DFT results

P1 Se2 Y3, (10-10) slab, approx. thickness: 14 Å, orientation: {211} (parent cubic basis), substitution: Sc for outermost Y by DFT-HSE06 -> calculated E_g 0.00 eV